DFT results

* hexagonal MgPb2(11-20) slab (P-6m2, #187), 3.5 Å film: DFT-PBEsol work function 3.96 eV
* InAlN2 (R-3m), (11-20) surface, 7.7 Å film: DFT (LDA) work function 4.65 eV